{"compound": "zincblende cadmium sulfide", "space_group": "F4̄3m", "system": "under biaxial strain of -1.5% in the (110) plane, other dimensions fixed", "method": "GW (G0W0 from PBE)", "theoretical minimum direct energy gap [eV]": 1.986, "measured": "unstrained CdS (sphalerite, F-43m): band gap = 2.42 eV (298 K)"}